Mo3InTe3 (P63/m): theory against experiment

### Lattice constant a
| source | value | notes |
|---|---|---|
| measured | 9.381 Å | - |
| measured | 9.38 Å | - |
| measured | 9.326 Å | Tl2Mo6Se6 type, powder, X-ray diffraction |
| r2SCAN | 9.618 Å | calculated |
| PBE | 9.637 Å | calculated |
| PBEsol | 9.32 Å | calculated |
| LDA | 9.215 Å | calculated |

### Lattice constant c
| source | value | notes |
|---|---|---|
| measured | 4.59 Å | Tl2Mo6Se6 type, powder, X-ray diffraction |
| measured | 4.58 Å | - |
| PBE | 4.604 Å | calculated |
| r2SCAN | 4.591 Å | calculated |
| LDA | 4.534 Å | calculated |
| PBEsol | 4.563 Å | calculated |

### Band gap
| source | value | notes |
|---|---|---|
| measured | 0 eV | a metal, no gap |
| r2SCAN+rVV10 | 0.00 eV | calculated |
| PBEsol | 0.00 eV | calculated |
| HSE03 | 0.00 eV | calculated |
| HSE06 | 0.00 eV | calculated |
| AM05 | 0.00 eV | calculated |
| HSE06 with spin-orbit coupling | 0.00 eV | calculated |
| PW91 | 0.00 eV | calculated |
| r2SCAN | 0.00 eV | calculated |
| HSEsol | 0.00 eV | calculated |
| PBE | 0.00 eV | calculated |
| LDA | 0.00 eV | calculated |